[HSEsol] Pb5CdTe6 (space group C2/m, No. 12), +1.5% uniaxial strain along [010]: calculated lowest direct band-gap energy E_dir = 1.313 eV